DFT results

Formula, Space group, Functional, Percent expansion of the a axis for 1% volume expansion, Percentage change in lattice constant c for a volume change of 1%
Sc5SiS4, I4/m, r²SCAN, 0.34, 0.32